Ti2CSi MAX phase, neutral carbon self-interstitial (C_i), 32-atom cell, from the pure elements by r2SCAN meta-GGA → formation energy 0.6 eV
Gd1 K1 S2 (R-3m), neutral gadolinium monovacancy (V_Gd), 28-atom cell, from the pure elements by HSE06 hybrid DFT (remark: doubtful: it includes the strain energy of another functional's geometry) → formation energy 11.1 eV
Hf1 Sn4 Ti6 (R-3m), neutral hafnium monovacancy (V_Hf), 44-atom cell, from the pure elements by r2SCAN meta-GGA → formation energy 2.3 eV
Fe1 K3 O9 Ta2 (P-3m1), neutral potassium monovacancy (V_K) (site 1 of 2), 30-atom cell, from the pure elements by r2SCAN+rVV10 → formation energy 5.0 eV
Hf1 Nb1 Se1 Te3 (Pm), neutral niobium-on-tellurium antisite (Nb_Te) (site 2 of 3), 24-atom cell, from the pure elements by HSE06+D3(BJ) (remark: doubtful: it includes the strain energy of another functional's geometry) → formation energy 3.4 eV
Ag1 S4 Sc1 Zr1 (Imma), neutral sulfur monovacancy (V_S) (next to 1 Ag, 1 Sc and 2 Zr), 28-atom cell, from the pure elements by DFT-LDA (remark: doubtful: it includes the strain energy of another functional's geometry) → formation energy 3.9 eV
In1 Pd14 Zr1 (P4/mmm), neutral indium-on-palladium antisite (In_Pd) (site 3 of 5), 32-atom cell, from the pure elements by PET-MAD-S 1.6 (machine-learned potential) → formation energy -1.8 eV
CdPtRh2O6 (Cmmm), neutral Rh vacancy, 30-atom cell, from the pure elements by OFR2 (remark: doubtful: it includes the strain energy of another functional's geometry) → formation energy 4.6 eV
Co4 Cu1 Ti3 (R-3m), neutral copper-on-titanium antisite (Cu_Ti) (8-fold site), 32-atom cell, from the pure elements by DFT (PBEsol) → formation energy 1.0 eV
Pb3 S1 Se3 Sn1 (Amm2), neutral selenium self-interstitial (Se_i), 32-atom cell, from the pure elements by LAK (remark: doubtful: it includes the strain energy of another functional's geometry) → formation energy 2.1 eV
La5Ga4Al (P4/mmm), neutral Ga-on-Al antisite, 40-atom cell, from the pure elements by MACE-MPA-0 (machine-learned potential) → formation energy -0.4 eV
Hf1 N8 Ti7 (Cmmm), neutral nitrogen self-interstitial (N_i), 32-atom cell, from the pure elements by PET-MAD-S 1.6 (machine-learned potential) → formation energy 3.7 eV